DFT results

The reaction O-H* + Hf(MeCp)2Me(OMe) → O-Hf(MeCp)2(OMe)* + CH4 (Hf(MeCp)2Me(OMe) = methoxo(methyl)bis(methylcyclopentadienyl)hafnium) on amorphous HfO2 surface with an OH density of 6.7 nm⁻² (surface cell area 1.19 nm²) was studied in rev-vdW-DF2//r2SCAN+rVV10 (remark: r2SCAN+rVV10 missed its lab check on barriers; a lower path may exist; one patch of a glass that a learned potential made), where its energy barrier with respect to the adsorbed state equals 0.90 eV and its transition-state energy relative to the separated reactants equals -0.40 eV. An H atom (neighbours Ga at 1.67 Å (which has 4 O), Ga at 1.73 Å (3 O); nearest O at 2.56 and 2.62 Å) at an O vacancy holding one H (charge -1; as H on metal; the missing O was bonded to 1 In and 2 Ga; nearest metals Ga at 1.7 Å, Ga at 1.8 Å, In at 2.5 Å, Ga at 3.4 Å and Zn at 3.4 Å) in a-InGaZnO4 model prepared by cooling at 270 K/ps was studied in HSE06 on r2SCAN geometries (remark: such values missed their lab check, which had only other elements; a learned potential made the glass; metals trap two of the electrons, and in HSE06 such forms are almost never as stable as charge +1; includes a lasting rearrangement of the glass), where its ²H QCC (C_Q) equals 0.103 MHz and its η_Q equals 0.04. the loss of one Si atom from adsorbed SiCH3 to the Co(0001) surface, leaving CH3* and Si* was studied in harmonic transition-state theory on r2SCAN+rVV10//rev-vdW-DF2 (remark: the same calculation in rev-vdW-DF2 missed its lab check on barriers), where its base-10 logarithm of the forward reaction rate constant in s⁻¹ at 200 °C equals -1.7, its base-10 logarithm of the forward reaction rate constant in s⁻¹ at 300 °C equals 0.8, its base-10 logarithm of the forward reaction rate constant in s⁻¹ at 400 °C equals 2.6 and its 300 °C reverse rate constant per site at unit coverages, log10(k/s⁻¹) equals 6.5. Within DD-r2SCAN, a Mn-on-Si substitution in β-Si3N4 (spin magnetic moments of 3 and 4 μB in charge states 0 and -1, respectively) is found to have a mass-weighted displacement ΔQ between charge states 0 and -1 of 1.19 amu^½ Å and a ΔR_max between charge states 0 and -1 of 0.12 Å. Within r2SCAN meta-GGA, an O atom (bonded to 1 In, 1 Ga and 1 Zn; 3.47 Å from the defect) at an O vacancy (charge 0; the missing O was bonded to 2 In and 2 Zn; nearest metals In at 2.1 Å, Zn at 2.1 Å, Zn at 2.6 Å, In at 3.2 Å and In at 3.5 Å) in amorphous In-Ga-Zn oxide (In:Ga:Zn = 4:2:3) (remark: such values missed their lab check; a learned potential made the glass; it may ionize in a larger cell; includes a lasting rearrangement of the glass) is found to have a nuclear quadrupole coupling constant C_Q of ¹⁷O of 4.80 MHz and a η_Q of 0.20. Interstitial Li in anatase TiO2 in I41/amd was studied in DD-RSH-CAM (remark: a lower state may be missing; this method missed its lab check), where its maximum stable charge state equals 1 e and its lowest stable charge state equals 0.00 e. Within r2SCAN meta-GGA, Si-site V impurity at the 30-degree Shockley partial dislocation in Si in Fd-3m (Burgers vector 1/6⟨112⟩, line along ⟨110⟩, glide plane (111), core structure: glide set, with its core atoms paired along the line, one defect per 15.4 Å of line) (remark: not checked against measurements) is found to have a (0/-1) transition level above the bulk valence band maximum for the defect at the dislocation core of 0.54 eV and a charge transition level ε(0/-1) in the bulk, relative to the VBM of 0.10 eV. A Zn atom (bonded to 4 O; 3.96 Å from the defect) at interstitial H (charge +1; as a hydroxyl; nearest metals Zn at 2.5 Å, In at 2.5 Å, Zn at 2.8 Å, In at 2.8 Å and Zn at 2.8 Å) in amorphous In-Ga-Zn oxide (In:Ga:Zn = 1:3:6) was studied in r2SCAN meta-GGA (remark: not checked against measurements; a learned potential made the glass; without the cell's charged background, about 0.2 eV higher per unit of positive charge; with the core hole its sign may differ), where its initial-state Zn 1s binding energy relative to the average for zinc in the defect-free film equals 0.20 eV and its initial-state ΔBE(Zn 1s) vs. the same atom without the defect equals 0.20 eV. Within RPBE//rev-vdW-DF2, SiCl(CH3)2_ads on tungsten (110) (remark: the same calculation in rev-vdW-DF2 missed its lab check; some starts fell apart, so it may be short-lived) is found to have a formation energy relative to CH4(g), SiH4(g), HCl(g) and H2(g) of -0.70 eV. Within r2SCAN+rVV10, t-Hf0.5Zr0.5O2:Tb (P42/nmc) with 12.5% Tb on the cation sublattice and 3.12% charge-compensating V_O on the O sublattice (cell and ions relaxed to zero stress, single Hf14Zr14Tb4O62 SQS cell) (remark: not checked against measurements; the tetragonal cell is distorted, and is tetragonal only on average; nearer to cubic than to tetragonal) is found to have a mean high-frequency relative permittivity of 4.83. Within transition-state theory on HSE06-D3(BJ)//r2SCAN+rVV10, the reaction O-H* + HfCp(NMe2)3 → O-Hf(C5H5)(NMe2)2* + HNMe2 (HfCp(NMe2)3 = (cyclopentadienyl)tris(dimethylamido)hafnium) at a full inhibitor layer of trimethoxy(propyl)silane (bound by Si(nPr)(OMe)3 + H* → SiC5H13O2* + CH4O; 2.8 per nm²) on amorphous SiO2 surface with an OH density of 4.1 nm⁻² (supercell area 1.45 nm², p_gas = 10 Pa) (remark: not checked against measurements; a higher saddle may lie on the way; no saddle was found; one patch of a glass that a learned potential made; the products lie above the transition state; the slab has a lower form; with estimated vibrations) is found to have a lg of the reactive collision probability at the surface at 250 °C of -34.1. the gas-phase ion-pair formation e⁻ + BCl2(NHtBu) → BCl(NHtBu)⁺ + Cl⁻ + e⁻ was studied in ωB97M-V//ωB97X-D3(BJ) (remark: not checked against measurements), where its 0 K thermochemical threshold energy equals 7.73 eV. the aqueous cleavage of the Si-O bond of Si(CH2Cl)(OH)2-OSiH3 (a cluster model of a low-k film or a silane's monolayer) by HF2⁻ (3 further explicit waters, etchant at 1 mol/L, associative path) was studied in ωB97M-V/SMD//B3LYP-D4 (remark: this method missed its lab check), where its free energy of the pre-reaction complex with respect to the isolated reactants at 25 °C equals 13.3 kJ mol⁻¹, its first transition-state free energy with respect to infinitely separated reactants (silicon–fluorine bond formation and hydrogen transfer, 25 °C) equals 51.8 kJ mol⁻¹, its ΔG(separated reactants → intermediate adduct) at 25 °C equals 32.7 kJ mol⁻¹, its free-energy change from the separated reactants to the second transition state (Si–O bond scission accompanied by hydrogen transfer) at 25 °C equals 51.9 kJ mol⁻¹ and its relative Gibbs energy of the post-reaction complex (25 °C, separated reactants as zero) equals 18.3 kJ mol⁻¹. Within LAK ΔSCF on r2SCAN geometries, a Ga atom (neighbours O at 1.86, 1.86 and 1.87 Å; H at 1.59 Å; nearest metal In at 3.06 Å; 1.59 Å from the defect) at an O vacancy holding one H (charge -1; as H on metal; the missing O was bonded to 1 In, 1 Ga and 1 Zn; nearest metals Ga at 1.6 Å, In at 2.2 Å, Zn at 2.9 Å, In at 3.3 Å and In at 3.5 Å) in a-In–Ga–Zn–O with cation ratio In:Ga:Zn = 5:1:6 (remark: not checked against measurements; a learned potential made the glass; it may ionize in a larger cell; metals trap two of the electrons, and in HSE06 such forms are almost never as stable as charge +1; without the cell's charged background, about 0.2 eV higher per unit of positive charge) is found to have an E_B(Ga 2p) − ⟨E_B(Ga 2p, defect-free film)⟩ of 0.04 eV. A P-on-O substitution in cubic In2O3 (spin magnetic moments of 1 and 0 μB in charge states +4 and +3, respectively) was studied in DD-r2SCAN (remark: it has rearranged away from the named sites; one charge is never the lowest (negative U); the host also self-traps holes; such values missed their lab check), where its vertical emission energy for radiative capture of a hole by the defect in charge state +3 equals 0.72 eV and its vertical valence-band-to-defect transition energy, initial charge +4 equals 2.78 eV. Within LC-ωPBE-D3(BJ)/SMD//B3LYP-D4, the aqueous cleavage of the Si-O bond of Si(OH)F2-OSi(OH)3 (a cluster model of SiO2) by HF2⁻ with NH4⁺ (3 further explicit waters, etchant at 1 mol/L, its parts already together, associative path) (remark: this method missed its lab check) is found to have a free energy of the pre-reaction complex with respect to the isolated reactants at 25 °C of 3.5 kJ mol⁻¹, a G(TS1) − G(separated reactants) for Si–F formation at 25 °C of 20.9 kJ mol⁻¹, a free-energy difference at 25 °C (first intermediate, an adduct, minus separated reactants) of -5.5 kJ mol⁻¹, a ΔG‡ of TS2 (Si–F bond making with H transfer, 25 °C) measured from the separated reactants of 33.9 kJ mol⁻¹, a G(INT2, adduct) − G(separated reactants) at 25 °C of 16.7 kJ mol⁻¹ and a G(INT3, adduct) − G(separated reactants) at 25 °C of 4.8 kJ mol⁻¹. The reaction Si-H + HF → Si-F + H2 of one molecule with one Si-H bond in hydrogenated amorphous SiCN with 39 atomic percent hydrogen (simulated as Si36N22C28H54) (bond with the minimum transition-state energy among those sampled) was studied in rev-vdW-DF2 on r2SCAN+rVV10 geometries (remark: barely checked against measurements; the glass is a bond-switching model; probably about 0.2 eV too low, to judge by coupled cluster on molecules), where its reaction barrier measured from the molecule's most stable state beside the bond equals 0.87 eV. Within RPBE//rev-vdW-DF2, the reaction Mo(N(CH3)2)2* → Mo(N(CH3)2)* + N(CH3)2* on Si-terminated hexagonal MoSi2(10-11) (remark: only an estimate, as no saddle converged) is found to have an E_TS − E_IS, with the adsorbed reactant as initial state of 0.22 eV. A Zn atom (bonded to 4 O at 1.90 to 2.04 Å) in a-GaZnO (Ga:Zn = 1:5) (defect-free quenched configuration #2) was studied in r2SCAN meta-GGA (remark: such values missed their lab check; a learned potential made the glass), where its nuclear quadrupole coupling constant C_Q of ⁶⁷Zn equals -13.8 MHz and its η_Q equals 0.62. An In atom (with a share of the trapped electrons; neighbours O at 2.16, 2.23, 2.33 and 2.55 Å; nearest metal In at 3.20 Å; 3.32 Å from the defect) at interstitial H (charge -1; as a hydroxyl; nearest metals In at 2.5 Å, In at 2.8 Å, In at 2.8 Å, Ga at 2.8 Å and Zn at 2.9 Å) in a-In–Ga–Zn–O with cation ratio In:Ga:Zn = 10:1:1 was studied in r2SCAN ΔSCF (remark: not checked against measurements; a learned potential made the glass; it may ionize in a larger cell; metals trap two of the electrons, and in HSE06 such forms are almost never as stable as charge +1; includes a lasting rearrangement of the glass; without the cell's charged background, about 0.2 eV higher per unit of positive charge), where its E_B(In 3d) − ⟨E_B(In 3d, defect-free film)⟩ equals -0.66 eV. the loss of one H atom from adsorbed CH3CHC(O)CHCCHC to the Ru(0001) surface, leaving CH2CHC(O)CHCCHC* and H* was studied in harmonic transition-state theory on optB88-vdW//rev-vdW-DF2 (remark: the same calculation in rev-vdW-DF2 missed its lab check on barriers), where its base-10 logarithm of the forward reaction rate constant in s⁻¹ at 200 °C equals 9.5, its base-10 logarithm of the forward reaction rate constant in s⁻¹ at 300 °C equals 10.1, its base-10 logarithm of the forward reaction rate constant in s⁻¹ at 400 °C equals 10.5 and its 300 °C reverse rate constant per site at unit coverages, log10(k/s⁻¹) equals 5.9. the gas-phase protolysis Al(CH3)2Cl + HCOOH → Al(HCOO)(CH3)Cl + CH4 was studied in ωB97X-D3(BJ), where its ΔS of reaction at 1 bar and 298 K equals -47.2 J/(mol K) and its zero-point vibrational energy contribution to the heat of reaction equals 1.8 kJ mol⁻¹. the gas-phase reaction Ru(EtCp)(dmpd) + H2O → Ru(EtCp)(OH) + Hdmpd (dmpd: 2,4-dimethylpentadienyl) was studied in ωB97M(2)//PBE0-D3(BJ) (remark: not checked against measurements; the saddle lies below the separated products; the barrier from the reactants' complex may be much higher), where its one-step activation enthalpy at 298 K relative to the separated reactants equals 96.8 kJ mol⁻¹. the aqueous equilibrium [Ru(H2O)6]³⁺ + SO4²⁻ ⇌ [Ru(SO4)(H2O)5]⁺ + H2O (ligand, in any protonation state: sulfate) was studied in LC-ωPBE-D3(BJ)/SMD//B3LYP-D4 with no outer waters (remark: the same calculation in ωB97M-V/SMD missed its lab check; the method's mean absolute error on like measurements is 8.8 log units), where its decadic logarithm of the complexation constant at 25 °C equals 20.0. Within optB88-vdW//r2SCAN+rVV10, an inhibitor layer of acetic acid (bound by AcOH → C2H3O* + O* + ½ H2) on clean (110) surface of molybdenum (surface cell area 1.54 nm²) (remark: r2SCAN+rVV10 missed its lab check on layers' densities and losses; the first product reacted further) is found to have a reaction energy per added molecule from 0 to 0.7 per nm² of -3.73 eV, a reaction energy per added molecule from 0.7 to 1.3 per nm² of -3.70 eV, a reaction energy per added molecule from 1.3 to 2 per nm² of -3.63 eV, a reaction energy per added molecule from 2 to 2.6 per nm² of -3.14 eV, a reaction energy per added molecule from 2.6 to 3.3 per nm² of -2.78 eV and a reaction energy per added molecule from 3.3 to 3.9 per nm² of -2.53 eV. Within rev-vdW-DF2, Mo((CH3)3CN)2(N(CH3)2) adsorbed on Si-terminated Mo3Si(110) is found to have a q_Bader(ads) of -0.77 e, an adsorbate-induced work function change, one adsorbate per 2.03 nm² of -0.91 eV and a top harmonic vibrational frequency of the adsorbed species of 3032 cm-1. Within LC-ωPBE-D3(BJ)/SMD//B3LYP-D4 with no outer waters, the aqueous conversion of [Si(C7H5O3)(OH)3] (tetrahedral, singlet, ligand bound by 1 carboxyl O, protonated at phenolic O) to [Si(C7H4O3)(OH)2] (tetrahedral, singlet, ligand bound by 1 carboxyl O and 1 phenolic O) (balanced by liquid water; ligand, in any protonation state: salicylate) (remark: not checked against measurements) is found to have a standard Gibbs energy change (ΔG°, 25 °C) of 6.5 kJ mol⁻¹. A Co-on-Hf substitution in ordered Hf0.5Zr0.5O2 in Pc (ordered alloy, ground-state structure in each charge state) was studied in HSE06 hybrid DFT (remark: not checked against measurements), where its defect relaxation volume in charge state -2 at E_F = E_VBM equals 2.7 Å³ and its relaxation volume in charge state -2 with the Fermi level at the conduction band minimum equals -0.8 Å³. F on O's site in monoclinic ZrO2 in P21/c (charge 0, spin 1/2, on the O site with 3 Zr at a mean 2.09 Å, about C1 symmetry, nucleus: Zr with 7 O at 2.06 to 2.29 Å, 5.73 Å from the atom with the most spin) was studied in DD-PBE0 on HSE06 geometries (remark: hardly checked against measurements for such a metal; much of the isotropic part may be the PAW potential's error; the isotropic part is numerically unsure by about 3 MHz; the orbital term is left out, and may be large; the isotropic part lacks core polarization), where its isotropic component of the ⁹¹Zr hyperfine tensor equals -6.84 MHz. the reaction Ir(cyclo[CH2CH2CHCHCH2CHCHCH])(EtCp)* → Ir(EtCp)* + cyclo[CH2CH2CHCHCH2CHCHCH]* on Al/Ir-terminated IrAl(110) was studied in rev-vdW-DF2 (remark: this method puts whole depositions too far uphill), where its energy of reaction with all species adsorbed separately equals -0.29 eV. Within transition-state theory on CCSD(T)//PBE0-D3(BJ), the gas-phase reaction TiEtCl3 → TiHCl3 + C2H4 (remark: not checked against measurements; the saddle lies below the separated products) is found to have a log10 of the high-pressure-limit rate constant in s⁻¹ at 200 °C of -2.8, a log10 of the high-pressure-limit rate constant in s⁻¹ at 300 °C of 0.0 and a log10 of the high-pressure-limit rate constant in s⁻¹ at 400 °C of 1.9. The band of the Mo-O stretch of O bonded to three Mg and Mo (mixed with the skeletal bend at Mg bonded to six O; one mode per cell) at the reacting site after the step O-H* + MoO2Cl2 → O-MoO2Cl* + HCl on hydroxylated MgO(111), with 13.1 bridging OH per nm² (0.9 nm² surface cell) was studied in DFT (PBEsol) (remark: the product may have lower forms), where its average length of the bonds undergoing the stretching vibration equals 1.847 Å.